When HfTiSe2Te2 (P-3m1) (+1% uniaxial strain along [11-20]) is calculated with r2SCAN+D3(BJ), the DOS within ~0.2 eV of E_F is 0.407 states/eV per atom, the ΔE vs. the undeformed cell is 0.759 meV/atom and the tension-positive uniaxial stress is 0.929 GPa.
We ran PBEsol on AgGaSn (Fmmm) and found that its DOS within ~0.2 eV of E_F is 0.391 states/eV per atom, its polarization-averaged intraband plasma energy is 7.152 eV and its (ρλ)_avg over directions is 10.25 10⁻¹⁶ Ω m².
When D1a Ni4Mo (+1.5% biaxial strain parallel to (001)) is calculated with revTPSS, the DOS within ~0.2 eV of E_F is 1.007 states/eV per atom.
We ran r2SCAN on SrPt3Zn2 (P6/mmm) and found that its DOS within ~0.2 eV of E_F is 0.331 states/eV per atom, its polarization-averaged intraband plasma energy is 5.436 eV, its in-plane Drude plasma frequency is 3.922 eV, its c-axis Drude plasma frequency is 7.609 eV, its (ρλ)_avg over directions is 13.73 10⁻¹⁶ Ω m² and its ρλ perpendicular to the c-axis is 21.34 10⁻¹⁶ Ω m².